When CdZnSe2 in R3m, no. 160 ((0001)-plane biaxial strain: +1%) is calculated with PET-OMAD-S+D3(BJ) (machine-learned potential) (remark: without LO-TO splitting), the top zone-centre optical mode is 220 cm^-1.